DFT results

| compound | case | functional | remark | result |
|---|---|---|---|---|
| O vacancy near the amorphous HfO2/amorphous Al2O3 interface | 3-coordinated site (all Al) in amorphous Al2O3, 3.0 Å away from interface 1 | HISS | one site in one model; a lower structure may be missing; the same calculation in HSE06 missed its lab check | (+2/0) charge transition level above the VBM of amorphous HfO2 5.05 eV |
| V_O with 2 added H near the a-HfO2/a-SiO2 interface | 2.7 Å from interface 1 on the amorphous HfO2 side | r2SCAN | one site in one model; the passivant doesn't stay bonded at the defect; the same calculation in HSE06 missed its lab check | (+4/+2) charge transition level above the VBM of amorphous HfO2 1.79 eV |